First-principles data

- NaZnAs (P4/nmm, #129): r²SCAN a-axis lattice constant 4.142 Å, lattice constant c 7.051 Å, calculated density 4.482 g cm⁻³, average nearest-neighbor distance 2.732 Å, avg. distance from Zn to its 4 NNs 2.575 Å [measured: a = 4.176, c = 7.088 Å (C38)]
- alpha-titanium trichloride: PBE+D3(BJ) a-axis lattice constant 5.940 Å, lattice constant c 17.45 Å, calculated density 2.882 g cm⁻³, average nearest-neighbor distance 2.411 Å, average spacing between adjacent layers 5.816 Å [measured: a = 6.12, c = 17.5 Å (α, BiI3 type), density = 2.71 g/cm³ (α, X-ray diffraction)]
- strontium chloride (Pnnm, #58): r²SCAN a-axis lattice constant 6.673 Å, unit-cell edge length b 6.735 Å, lattice constant c 4.474 Å, calculated density 2.618 g cm⁻³, average nearest-neighbor distance 2.895 Å, shortest nearest-neighbor distance 2.895 Å [measured: SrCl2 (Fm-3m): density = 3.05 g/cm³ (given as specific gravity)]
- Sr6AlGaN6 (P-6, #174), silicon atom occupying a nitrogen lattice site (SiN) (next to 1 Ga), sublattice concentration 1/12: r²SCAN a-axis lattice constant 7.716 Å, lattice constant c 5.428 Å, average distance from the dopant atom to the nearest neighboring atom 2.333 Å, lattice volume change on a per-atom basis 6.152 %
- PtNi3Si4 (R3, #146), aluminum atom occupying a silicon lattice site (AlSi) (next to 6 Ni, 1 Pt and 6 Si), 25% Al doping: GGA-PBE a-axis lattice constant 6.502 Å, lattice constant c 8.174 Å, mean distance between the dopant and its 13 nearest neighbours 2.665 Å, lattice volume change on a per-atom basis 0.359 %
- HfTi3Si3Ge (Pm, #6): r²SCAN a-axis lattice constant 5.083 Å, unit-cell edge length b 3.686 Å, lattice constant c 6.667 Å
- BeY3PS4 (P-43m, #215), silicon atom occupying a phosphorus lattice site (SiP), sublattice concentration 1/4: GGA-PBE a-axis lattice constant 5.880 Å, mean distance between the dopant and its 10 nearest neighbours 2.988 Å, lattice volume change on a per-atom basis 0.399 %
- Co3NiGeSi3 (Amm2): GGA-PBEsol a-axis lattice constant 2.873 Å, unit-cell edge length b 6.655 Å, lattice constant c 9.523 Å, calculated density 7.155 g cm⁻³, average nearest-neighbor distance 2.321 Å, avg. distance from Ni to its 6 NNs 2.392 Å
- ZrO2 (P42/nmc): GGA-PBE a-axis lattice constant 3.623 Å, lattice constant c 5.280 Å, calculated density 5.905 g cm⁻³, average nearest-neighbor distance 2.080 Å, shortest nearest-neighbor distance 2.080 Å [measured: a = 5.11 Å (tetragonal, face-centred fluorite-type cell), density = 6.09 g/cm³ (tetragonal, ceramic, Y2O3-stabilised)]
- ordered W0.25Mo0.75Se2 (P-6m2, #187): rev-vdW-DF2 a-axis lattice constant 3.303 Å, lattice constant c 26.08 Å
- alpha-quartz silica, nitrogen atom occupying an oxygen lattice site (NO), 16.7% N doping: GGA-PBEsol a-axis lattice constant 4.972 Å, lattice constant c 5.474 Å, mean distance between the dopant and its 2 nearest neighbours 1.704 Å
- Mg3Sc, slab model of the (111) surface, film thickness ~8 Å: GGA-PBEsol a-axis lattice constant 6.336 Å, average nearest-neighbor distance 3.134 Å, height difference Δz between the highest and lowest atoms 5.146 Å
- germanium diselenide (P-3m1, #164), phosphorus atom occupying a selenium lattice site (PSe), 12.5% P doping: rev-vdW-DF2 a-axis lattice constant 3.822 Å, lattice constant c 5.802 Å, mean distance between the dopant and its 3 nearest neighbours 2.478 Å, lattice volume change on a per-atom basis 1.716 %
- Hg3SeTe2 (P3m1, #156): GGA-PBEsol a-axis lattice constant 4.521 Å, lattice constant c 11.06 Å, calculated density 7.938 g cm⁻³, average nearest-neighbor distance 2.739 Å, shortest nearest-neighbor distance 2.659 Å
- In2AlP2As (P3m1, #156), silicon atom occupying an arsenic lattice site (SiAs), sublattice concentration 1/4: r²SCAN a-axis lattice constant 4.091 Å, lattice constant c 10.19 Å, mean distance between the dopant and its 4 nearest neighbours 2.552 Å, lattice volume change on a per-atom basis -0.449 %
- ordered Hf0.5Zr0.5N (P4/mmm, #123): GGA-PBE a-axis lattice constant 3.228 Å, lattice constant c 4.566 Å
- Sc5Ta5Ge6 (Pm, #6), bismuth atom occupying a germanium lattice site (BiGe) (site 3 of 6), 8.33% Bi doping: r²SCAN a-axis lattice constant 7.826 Å, unit-cell edge length b 5.501 Å, lattice constant c 7.808 Å, mean distance between the dopant and its 11 nearest neighbours 3.001 Å, lattice volume change on a per-atom basis 2.324 %
- ReTe2 (Pa-3), Bi substituting for Te, 12.5% Bi: GGA-PBEsol a-axis lattice constant 6.505 Å, mean distance between the dopant and its 4 nearest neighbours 2.916 Å, lattice volume change on a per-atom basis 1.088 %
- D022 titanium trialuminide: r²SCAN a-axis lattice constant 3.824 Å, lattice constant c 8.553 Å [measured: a = 3.84, c = 8.58 Å (D0_22)]
- WCrAl10 (P312, #149), zinc atom occupying an aluminum lattice site (ZnAl) (site 2 of 5), sublattice concentration 1/30: GGA-PBE a-axis lattice constant 4.877 Å, lattice constant c 8.808 Å, mean distance between the dopant and its 12 nearest neighbours 2.791 Å, lattice volume change on a per-atom basis -0.017 %
- LiLaSb2 (P4/nmm, #129): GGA-PBEsol a-axis lattice constant 4.341 Å, lattice constant c 10.87 Å, calculated density 6.314 g cm⁻³, average nearest-neighbor distance 2.976 Å, shortest nearest-neighbor distance 2.786 Å
- Hf3Ti2CN4 (R3m, #160), lead atom occupying a titanium lattice site (PbTi) (site 1 of 2), 16.7% Pb doping: GGA-PBE a-axis lattice constant 3.223 Å, lattice constant c 39.20 Å, mean distance between the dopant and its 6 nearest neighbours 2.540 Å, lattice volume change on a per-atom basis 6.626 %
- ScIn2AlO6 (Cm, #8): GGA-PBE a-axis lattice constant 13.11 Å, unit-cell edge length b 3.272 Å, lattice constant c 6.249 Å
- Ge2Sb2Se2Te3 (Cm, #8): GGA-PBEsol a-axis lattice constant 13.06 Å, unit-cell edge length b 5.851 Å, lattice constant c 9.255 Å, calculated density 6.071 g cm⁻³, average nearest-neighbor distance 2.775 Å, interaxial angle β in the conventional cell 134.0 °